Computed values

* nonpolar o-phase (Pbcn) Hf0.5Zr0.5O2 (100) film with 6 layers of metal ions and vacuum on both sides, indexed on a 4.9 × 5.7 × 5.2 Å cell, Hf and Zr in alternate planes, at +3% biaxial strain, bare: LDA on r²SCAN+rVV10 geometries (remark: not checked against measurements) surface energy γ (mean of both faces, relative to the equally strained crystal) 1.78 J m⁻², E_rel (ref. bulk m-phase, P21/c, at zero strain) 827.9 meV per cation, E_rel of the parent bulk at equal strain (ref. unstrained bulk m-phase, P21/c) 246.2 meV per cation, absolute vacuum-level difference between the two surfaces 0.00 eV
* unsupported (101) nanosheet comprising 5 cationic layers of t-HfO2 (P42/nmc), indexed on a 3.6 × 3.6 × 5.2 Å cell, with 1 × (O replaced by 2 Cl) on each face per 45 Å² cell: PBEsol on r²SCAN+rVV10 geometries (remark: not checked against measurements) surface energy γ (mean of both faces, relative to the crystal and free HCl and H2O at 0 K) 0.52 J m⁻², E_rel w.r.t. bulk monoclinic P21/c, HCl(g) and H2O(g) at 0 K 279.6 meV per cation, relative energy of the parent bulk polymorph, referenced to bulk monoclinic P21/c 134.8 meV per cation, ΔE_rxn per O exchanged for 2 Cl (clean-slab reference, HCl consumed, H2O formed, negative if favored) -2.017 eV, absolute vacuum-level difference between the two surfaces 0.00 eV
* m-ZrO2 (-111) slab in vacuum (P21/c, 8 cation layers), with 4 × (O replaced by 2 F) on each face per 44 Å² cell: PBEsol on r²SCAN+rVV10 geometries (remark: not checked against measurements) surface energy γ (mean of both faces, relative to the crystal and free HF and H2O at 0 K) -1.02 J m⁻², E_rel w.r.t. bulk monoclinic P21/c, HF(g) and H2O(g) at 0 K -177.5 meV per cation, ΔE_rxn per O exchanged for 2 F (clean-slab reference, HF consumed, H2O formed, negative if favored) -1.458 eV, absolute vacuum-level difference between the two surfaces 0.00 eV